Task: estimate the PBEsol result for SnSi₄C₅ (P3m1).
Answer: cell length a 3.178 Å and lattice parameter c 13.08 Å

Q: What does PET-MAD-S 1.6 (machine-learned potential) give for neutral antisite tellurium on the sulfur sublattice in Cd₄SSeTe₂ (Pm) (pure-element reservoirs, 32-atom supercell)?
A: The formation enthalpy is 0.33 eV.

Task: estimate the PBEsol result for Zr2Ga (I4/mcm).
Answer: density of electronic states g(E) within roughly 0.4 eV on either side of the Fermi level 0.974 states/eV per atom

Task: estimate the PBE result for the (101) face of Pt₃Al intermetallic (I4/mcm) (film thickness 6.7 Å).
Answer: computed band gap E_g 0.00 eV

Task: estimate the revPBE result for the MnP-type NiSi (100) surface (Pnma) (film thickness 13.0 Å).
Answer: density of electronic states g(E) within roughly 0.2 eV on either side of the Fermi level 0.455 states/eV per atom

Q: What does PBEsol give for GeCSi4 (P-1)?
A: The mass per unit volume is 3.268 g/cm^3, the nearest-neighbor distance averaged over all atoms is 1.993 Å, the cell length a is 6.233 Å, the lattice parameter b is 6.237 Å, the lattice parameter c is 6.250 Å and the average distance from C to its 4 nearest neighbors is 1.941 Å.

Q: What does PBE give for the (100) face of vanadium niobium sulfide (VNbS₄) (Cmmm) (film thickness 4.1 Å)?
A: The density of electronic states g(E) within roughly 0.2 eV on either side of the Fermi level is 0.882 states/eV per atom.

Task: estimate the HSE06 result for the (001) surface of baddeleyite-type TiO2 (P21/c) (9.9 Å film).
Answer: computed band gap E_g 4.35 eV
In experiments on bulk TiO2 (phase not stated), the band gap is 3.0 eV (298 K).

Q: What does PBEsol give for a manganese-on-copper substitution in Heusler ScCu₂In (site fraction 1/16)?
A: The density of electronic states g(E) within roughly 0.4 eV on either side of the Fermi level is 0.438 states/eV per atom, the spin polarization P close to the Fermi level is -11.66 %, the M_tot per cell is 3.531 Bohr magnetons and the largest single-site spin moment (m_max) is 3.093 Bohr magnetons.

Task: estimate the revPBE result for a fluorine-on-carbon substitution (next to 4 Mo and 2 W) in tungsten molybdenum carbide (WMoC) (Pnc2) (25% F doping).
Answer: density of electronic states g(E) within roughly 0.4 eV on either side of the Fermi level 0.631 states/eV per atom

Task: estimate the HSE06@PBE result for the (010) surface of In2AlPAs2 (Imm2) (18.7 Å film).
Answer: computed band gap E_g 1.53 eV

Task: estimate the r²SCAN+rVV10 result for the (11-20) face of cobalt nickel silicide (Co₂NiSi₆) (P-3m1) (film thickness 7.5 Å).
Answer: surface energy per unit area 2.06 J/m²

Task: estimate the RPBE result for an aluminum-on-silicon substitution in FeB-type TiSi (site fraction 1/16).
Answer: density of electronic states g(E) within roughly 0.4 eV on either side of the Fermi level 0.439 states/eV per atom

Task: estimate the rev-vdW-DF2 result for MoSeTe (P-3m1).
Answer: computed largest spacing between adjacent energy levels near the Fermi level 0.424 eV and computed E_LUMO − E_HOMO 0.424 eV

Q: What does PET-MAD-S 1.6 (machine-learned potential) give for the β-Ge₃N₄ (0001) surface (film thickness 6.2 Å)?
A: The surface energy per unit area is 2.18 J/m².

Q: What does PBE give for the ferroelectric orthorhombic HfO₂ (100) surface (film thickness 10.4 Å)?
A: The ionisation energy is 7.22 eV.